formula  symmetry  case  functional  remark  result
N<sub>2</sub>NbTi  No. 74  -  PBE  -  mean atomic volume 10.2 Å3/atom
Mo<sub>2</sub>NbS<sub>8</sub>Ti  No. 156  (0001)-plane biaxial strain: +2%  PBE+D3(BJ)  -  computed band-gap energy 0.00 eV
Mo<sub>2</sub>NbS<sub>8</sub>W  No. 25  -  optB88-vdW  doubtful: it includes the strain energy of another functional's geometry  E<sub>form</sub> -1.16 eV atom⁻¹
Cu<sub>2</sub>O<sub>4</sub>SiZn  No. 164  -  PBE  -  E<sub>form</sub> -0.99 eV atom⁻¹